Calculated properties

According to GAM, silver incorporated on the ruthenium sublattice (next to 6 Co and 6 Ru) in rhombohedral CoRu (R-3m, no. 166) (25% Ag substitution) has a density of states within about 0.4 eV of the Fermi level of 1.248 states/eV per atom, a spin polarisation near the Fermi level of -34.42 %, a net spin moment of the cell of 8.226 μB and a largest spin moment on one atom of 1.933 μB. According to DFT-r2SCAN, tungsten incorporated on the zirconium sublattice in tetragonal ZrS (P4/nmm, no. 129) (5% W substitution) has a density of states within about 0.4 eV of the Fermi level of 0.492 states/eV per atom. According to HISS, a neutral hydrogen interstitial defect in trigonal Ga2Rh2Ge (P-3m1, no. 164) (simulation box of 30 atoms) has a density of states within about 0.4 eV of the Fermi level of 0.298 states/eV per atom. At the DFT-r2SCAN level, neutral iron on the platinum site (next to 4 Fe, 4 Ni and 4 Pt) in tetragonal Ni3Pt3Fe2 (I4122, no. 98) (simulation box of 32 atoms) shows a density of states within about 0.4 eV of the Fermi level of 0.625 states/eV per atom, a spin polarisation near the Fermi level of -57.42 %, a net spin moment of the cell of 43.56 μB and a largest spin moment on one atom of 3.417 μB. At the DFT-PBEsol level, Nb substituting for Ag in hcp Ag (P63/mmc) (6.25% Nb) shows a density of states within about 0.4 eV of the Fermi level of 0.412 states/eV per atom. According to HISS, Pd substituting for Rh (site 1 of 2) in RhAl2 (P-62m) (11.1% Pd) has a density of states within about 0.4 eV of the Fermi level of 0.203 states/eV per atom. At the MS-B86bl level, cadmium incorporated on the tin sublattice (5-fold site) in orthorhombic Sn3AuPt4Ca2 (C222, no. 21) (1 out of 9) shows a density of states within about 0.4 eV of the Fermi level of 0.404 states/eV per atom. According to DFT-r2SCAN, a neutral vacancy on the niobium sublattice in orthorhombic Co5RuWNb (Pmm2, no. 25) (simulation box of 32 atoms) has a density of states within about 0.4 eV of the Fermi level of 1.050 states/eV per atom. At the BEEF-vdW level, copper incorporated on the nickel sublattice (site 2 of 2) in monoclinic Ni3GeS2Se2 (C2, no. 5) (1 out of 12) shows a density of states within about 0.4 eV of the Fermi level of 0.778 states/eV per atom. According to DFT-PBEsol, tin incorporated on the aluminum sublattice in monoclinic AlMnCa2O5 (Cm, no. 8) (1 out of 4) has a density of states within about 0.4 eV of the Fermi level of 0.104 states/eV per atom, a spin polarisation near the Fermi level of -12.64 %, a net spin moment of the cell of 16.63 μB and a largest spin moment on one atom of 3.411 μB. At the SCAN+rVV10 level, bromine incorporated on the selenium sublattice (site 5 of 5) in trigonal Pt2Ta2Se5Te3 (P3m1, no. 156) (1 out of 20) shows a density of states within about 0.4 eV of the Fermi level of 0.387 states/eV per atom. At the r²SCAN+SOC level, titanium incorporated on the palladium sublattice in cubic PdSe2 (1 out of 8) shows a density of states within about 0.4 eV of the Fermi level of 0.620 states/eV per atom.